tetragonal AlTi (P4/mmm), S_i, in equilibrium with S2 at 1 bar, compound phases excluded by PBEsol on rescaled r2SCAN geometries (remark: not checked against measurements; run without spin, though r2SCAN would give the crystal moments; beyond the dilute limit, so only a formal value) -> log10 of the solubility in S atoms per host atom (100 °C) 3.3, log10 of the solubility in S atoms per host atom (400 °C) -0.6